ordered In0.5Al0.5As0.5Sb0.5 (P3m1, #156), (11-20) facet, 10.8 Å thick / HSE06 / surface formation energy: 0.41 J/m^2
InRh4TiMg2 (P4/mmm, #123), Sn-for-In substitution, 1 of 4 replaced / PBEsol / average DOS within approximately ±0.4 eV of the Fermi level: 0.261 states/eV per atom